First-principles data

According to r2SCAN+rVV10, RuO4 adsorbed on a full inhibitor layer of butanoic acid (bound by nPrCOOH → C4H7O2* + ½ H2; 5.6 per nm²) on clean TiN (100) facet (A = 1.78 nm² per cell) (remark: the adsorbed precursor is ionized, so this holds only at about one per cell) has a shortest distance from the molecule's O to an inhibitor's H of 2.24 Å, a height of the precursor's Ru above the undisturbed layer's top heavy atom of 0.6 Å and a net Bader charge of the adsorbed molecule of -0.67 e.